Computed values

At the rev-vdW-DF2 level, SiBr$_{4}$/Rh(111), clean surface (coverage 1.01 per nm², intact) (remark: the same calculation in r2SCAN+rVV10 missed its lab check; at best metastable, as a reacted form is lower in r2SCAN+rVV10) shows an E$_{ad}$ (negative values indicate attraction to the surface) of -1.00 eV. According to r2SCAN, an O atom (bonded to 1 Ga and 3 Zn; 3.92 Å from the defect) at an O vacancy holding one H (charge +1; as H on metal; the missing O was bonded to 2 Ga and 1 Zn; nearest metals Ga at 1.7 Å, Zn at 2.9 Å, Ga at 3.0 Å, Zn at 3.4 Å and Zn at 3.4 Å) in amorphous oxide of Ga and Zn in the atomic ratio 1:2 (remark: not checked against measurements; a learned potential made the glass; without the cell's charged background, about 0.2 eV higher per unit of positive charge; with the core hole its sign may differ) has an O 1s binding energy shift without final-state effects, relative to the O average in the defect-free film of 0.22 eV and an initial-state ΔBE(O 1s) vs. the same atom without the defect of -0.24 eV. According to ωB97X-D3(BJ), the transition structure for formation of SiH$_{2}$ClN(CH$_{3}$)$_{2}$ and BHCl$_{2}$ via gas-phase ligand exchange of SiH$_{3}$N(CH$_{3}$)$_{2}$ with BCl$_{3}$ (singlet path) has a forming B–H bond length of 1.26 angstrom and a Mayer bond order of the forming B-H bond of 0.59. According to rev-vdW-DF2, the band of the skeletal bend at Hf bonded to seven O (mixed with the Mo-C stretch of C bonded to Mo and O; one mode per cell) at the reacting site after the step Mo(CO)6 → Mo(CO)5* + CO on hydroxylated m-HfO$_{2}$($\bar{1}$11) surface (OH coverage: 2.3 nm⁻² terminal, 2.3 nm⁻² bridging) (1.3 nm² cell) (remark: such values missed their lab check in r2SCAN+rVV10; the product may have lower forms) has an ω$_{harm}$ of 452 cm^-1. At the r2SCAN+rVV10 level, a freestanding ($\bar{1}$11)-oriented monoclinic ZrO$_{2}$ (P21/c) thin film with a thickness of 5 cation layers (with 1 NH3 taken up on each face per 44 Å² cell) (remark: not checked against measurements) shows an average bond length of surface NH$_{3}$ bonded to 1 metal atom of 2.39 angstrom, a ⟨q$_{Bader}$⟩ of μ_1-NH$_{3}$ at the surface of 0.06 e, an average bond length d$_{avg}$ of surface O coordinated to 2 metal atoms of 2.02 angstrom, a mean QTAIM charge of surface O with 2 nearest-neighbour cations of -1.26 e, an average bond length d$_{avg}$ of surface O coordinated to 3 metal atoms of 2.16 angstrom and a mean QTAIM charge of surface O with 3 nearest-neighbour cations of -1.34 e. At the r2SCAN-D4//ωB97X-D3(BJ) level, gaseous OCH2CF3 (name: 2,2,2-trifluoroethoxyl radical) (remark: not checked against measurements) shows a vertical ionization energy of 11.16 eV, an ionization energy (adiabatic, cation rearranged) of 7.95 eV, an EA_v of 2.11 eV and a first VDE of the corresponding monoanion of 2.54 eV. At the r2SCAN level, an O atom (bonded to 5 In; 3.69 Å from the defect) at interstitial H (charge -1; as a hydroxyl; nearest metals Zn at 2.5 Å, Zn at 2.6 Å, In at 2.6 Å, In at 2.6 Å and In at 2.8 Å) in amorphous In-Zn oxide (In:Zn = 2:1) (remark: such values missed their lab check; a learned potential made the glass; it may ionize in a larger cell; metals trap two of the electrons, and in HSE06 such forms are almost never as stable as charge +1; includes a lasting rearrangement of the glass) shows an oxygen-17 quadrupolar coupling C_Q of 3.18 MHz and a quadrupolar asymmetry parameter η$_{Q}$ of 0.67. At the scalar-relativistic ωB97M-V level, the B–O pair (neutral atoms, isolated) (lowest electronic state found, head-on collision, by centre-of-mass energy) (remark: not checked against measurements) shows a r$_{min}$(E = 1000 eV) of 0.1995 angstrom and a r$_{min}$(E = 3000 eV) of 0.1054 angstrom. At the r2SCAN+rVV10 with PBEsol's Born charges and ε∞ level, Al-substituted rutile TiO$_{2}$ (12-f.u. supercell, 2 Al_Ti, 1 oxygen vacancy) (lowest arrangement found, stress-free, space group Pm, the ideal rutile cell's axes a ≤ b, single domain at 0 K and fixed strain) (remark: this method missed its lab check; seems to include a switch that may be irreversible; the cell is polar, so this may be a frozen ferroelectric's response; undoped rutile TiO2 comes out much too soft) shows a large-signal ε$_{r}$ (E ∥ c, ±1 MV/cm) of 231, an induced polarization at 1 MV/cm in the stiffer direction along the c axis of 13.42 μC/cm2, a capacitive energy density on charging to 1 MV/cm along +c or −c, whichever is dielectrically stiffer of 5.71 J/cm³, a P(1 MV/cm) − P(0) along c in the softer sense of 27.32 μC/cm2 and a U$_{stored}$ (E = 1 MV/cm, E ∥ c, softer polarity) of 5.79 J/cm³. At the scalar-relativistic ωB97M-V level, the K–In pair (neutral atoms, isolated) (lowest electronic state found, relative to the separate atoms) (remark: not checked against measurements) shows a V(r = 2 Å) of 4.456 eV, a V(r = 2.2 Å) of 2.235 eV, a V(r = 2.4 Å) of 1.027 eV, a V(r = 2.6 Å) of 0.388 eV, a V(r = 2.8 Å) of -0.024 eV and a V(r = 3 Å) of -0.319 eV. According to HSE06, an As monovacancy (V$_\text{As}$) in zinc-blende gallium arsenide (charge +2, spin 1/2, about C3v symmetry, nucleus: As with 4 Ga at 2.41 to 2.48 Å, 2.41 Å from the atom with the most spin, mean of 3 alike) (remark: this charge is never the stable one) has a C$_{Q}$(⁷⁵As) of 38.7 MHz, an electric field gradient asymmetry parameter of 0.21, a Voronoi spin population of the atom of 0.016 electrons, a p-orbital spin population in the atom's PAW sphere of 0.006 electrons and a d-projected spin magnetization within the atom's PAW sphere of 0.001 electrons. At the DD-r2SCAN + one-dimensional multiphonon theory with HSE06 coupling level, substitutional Cr on the Ga site (Cr$_\text{Ga}$) in hexagonal gallium nitride (net spin 3 μB at charge 0 and 4 μB at charge -1) (remark: such values missed their lab check badly, and real capture can be far faster) shows a σ$_{n}$ (direct multiphonon, 300 K, q = 0) of 1.5e-16 cm². According to unimolecular rate theory on r2SCAN-D4//PBE0-D3(BJ), gaseous CF4 (10 Pa in 100 Pa of N2) (remark: the same calculation in ωB97M-V missed its lab check on main-group rates) has a log10 of the upper limit to the total single-step unimolecular decomposition rate in s⁻¹ at 100 °C of -56.9, a log10 of the upper limit to the total single-step unimolecular decomposition rate in s⁻¹ at 200 °C of -41.7, a log10 of the upper limit to the total single-step unimolecular decomposition rate in s⁻¹ at 300 °C of -31.8 and a log10 of the upper limit to the total single-step unimolecular decomposition rate in s⁻¹ at 400 °C of -25.0. At the r2SCAN+rVV10 level, wurtzite GaN with Lu on 33.3% of the cation sites ((0001) film at +1% biaxial strain, one quasi-random Ga32Lu16N48 cell, single domain) shows a clamped-ion term e33^(0) of -0.73 C/m², an internal-strain contribution to the piezoelectric constant e33 of 2.78 C/m² and a clamped-ion component C33 of the elastic tensor of 345 GPa. According to RPBE on r2SCAN geometries, Mn diffusion via vacancies in titanium carbide (#225) (on C's site, paired with a vacancy of C) (remark: the same calculation in r2SCAN missed its lab check; a lower path may be missing) has an extrinsic diffusion activation energy (fixed vacancy concentration) of 1.20 eV. According to LDA, tetragonal (P42/nmc) ZrO2 with Al on 12.5% of the cation sites and compensating vacancies on 3.12% of the O sites, with the dopants filling adjacent cation planes in turn, normal to the polar phase's a axis (stress-free, Zr28Al4O62 cell) (remark: the same calculation in r2SCAN+rVV10 missed its lab check) has a ⟨ε^S⟩, static relative permittivity of 33.2, a smallest eigenvalue of the static ε$_{r}$ tensor at zero strain change of 20.1, a middle eigenvalue of the static dielectric tensor at fixed strain of 39.3 and a largest principal static dielectric constant at fixed strain of 40.2. At the harmonic transition-state theory on r2SCAN+rVV10//rev-vdW-DF2 level, WBr$_{2}$(ads) → WBr(ads) + Br(ads) on Si-terminated tetragonal WSi$_{2}$(112) (remark: the same calculation in rev-vdW-DF2 missed its lab check on barriers) shows a 200 °C forward rate constant, log10(k/s⁻¹) of 7.1, a 300 °C forward rate constant, log10(k/s⁻¹) of 8.0, a 400 °C forward rate constant, log10(k/s⁻¹) of 8.7 and a log10 of the reverse rate coefficient in s⁻¹ per surface site at 300 °C, for unit coverages of the reacting species of 5.2. According to DD-PBE0 on HSE06 geometries, the Ga–N complex (Ga$_\text{Si}$–N$_\text{O}$) in alpha-quartz silica (charge -1, spin 1/2, about C1 symmetry, nucleus: O with 1 Si at 1.58 Å and 1 Ga at 1.81 Å, 2.98 Å from the atom with the most spin) has an isotropic part of the ¹⁷O hyperfine tensor of -0.69 MHz, an A$_{dip}$(¹⁷O) (A∥ = A$_{iso}$ + 2A_dip) of -1.12 MHz, an e²qQ/h for ¹⁷O of -4.43 MHz and a Voronoi spin population of the atom of 0.004 electrons. At the optB88-vdW//r2SCAN+rVV10 level, the reaction HCOOH → O2CH* + H* (by O-H scission) on bare Mo(110) (1.12 nm² cell) (remark: r2SCAN+rVV10 missed its lab check on barriers) shows an activation energy E$_{a}$ referenced to the adsorbed state of 0.68 eV and a transition-state energy relative to the separated reactants of -1.03 eV. At the LAK + Landauer transport level, the Al-terminated θ-CuAl2(110) / 3.3 F atoms per nm² / Al2-terminated θ-CuAl2(110) junction (listed from the bottom up, close-packed rows parallel) (remark: the same calculation in r2SCAN missed its lab check on sharp joins of pure metals; an idealized interface) shows a specific resistance of 0.342 fΩ m², an electron reflection coefficient R (mean) of 23.2 % and a ballistic Landauer conductance per unit area of 0.6765 ×10¹⁵ S/m². According to ωB97X-D3(BJ), gaseous SbH2(OEt)⁺ (doublet, cation of: ethoxodihydridoantimony) has a centre-to-ligand Sb–H distance of 1.687 angstrom, a d(Sb–O) of 1.893 angstrom, a H–Sb–H angle of 108 degrees, a smallest H–Sb–O valence angle of 98 degrees and a maximum H-Sb-O angle of 107 degrees. According to transition-state theory on rev-vdW-DF2//r2SCAN+rVV10, the reaction AlMe3 → C3H8Al* + H* (by C-H scission; AlMe3 = trimethylaluminium) at a full inhibitor layer of butanethiol (bound by BuSH → C4H9S* + ½ H2; 5.7 per nm²) on Ru(0001) (clean surface) (1.57 nm² cell, gas at 10 Pa) (remark: not checked against measurements; a higher saddle may lie on the way; from a constrained structure, not a true saddle; other bonds change too; the inhibitors move aside, over an unknown barrier; the top may be a constrained point on the way into the layer; with estimated vibrations) has a log10 of the net rate per site in s⁻¹ at 150 °C, ignoring competing reactions of -30.0, a log10 of the net rate per site in s⁻¹ at 250 °C, ignoring competing reactions of -24.5 and a log10 of the net rate per site in s⁻¹ at 350 °C, ignoring competing reactions of -20.7. At the transition-state theory on optB88-vdW//r2SCAN+rVV10 level, the reaction O-H* + WF6 → O-WF5* + HF on a-Al$_{2}$O$_{3}$ with a surface OH coverage of 7.2 per nm² (1.11 nm² cell, gas at 10 Pa) (remark: r2SCAN+rVV10 missed its lab check on sticking probabilities; a higher saddle may lie on the way; includes a surface proton's move; one patch of a glass that a learned potential made; other bonds change too; the slab has a lower form) shows an Arrhenius parameter E$_{a}$ for the rate constant from the adsorbed state at 250 °C of 0.98 eV and a log10(k/s⁻¹) from the adsorbed state at 250 °C of 4.4. According to HSE06 on r2SCAN geometries, a Zn atom (neighbours O at 1.95, 1.99, 2.09, 2.13 and 2.43 Å; nearest metal Zn at 2.95 Å; 2.4 Å from the defect) at interstitial H (charge 0; as H on metal; nearest metals Zn at 1.8 Å, Zn at 2.4 Å, Ga at 2.7 Å, Ga at 2.8 Å and In at 3.3 Å) in amorphous In-Ga-Zn-O (In:Ga:Zn = 1:3:6) (remark: a learned potential made the glass; the structure isn't a minimum in HSE06; this form is never the stable one in HSE06) has a local s spin magnetization inside the PAW sphere of -0.003 electrons, a p-orbital spin population in the atom's PAW sphere of -0.002 electrons and a local d spin magnetization in the PAW sphere of 0.004 electrons.